Calculated properties

Calculations on interstitial molybdenum (Mo(i)) in ordered AlSb0.125As0.875 (F-43m) (atomically ordered alloy) with HSE06 hybrid DFT yield a d_min(Mo–Al), q = +2 of 2.62 Å, a d_min(Mo–Al), q = +1 of 2.57 Å and a d_min(Mo–Al), q = 0 of 2.56 Å.